NbN(100)/1L MoSe₂ by r²SCAN+rVV10 with HSE06 band edges (remark: this method failed a lab check: a barrier's change between two contacts, against spectra) → φBn 0.34 eV, φBp 1.465 eV
β-Al0.5In0.25Ga1.25O3/β-AlIn0.25Ga0.75O3 on β-AlIn0.25Ga0.75O3(010) by a dielectric-dependent hybrid with spin–orbit coupling (remark: this method failed a lab check: barrier for holes) → valence band offset of the first layer with respect to the second layer 0.195 eV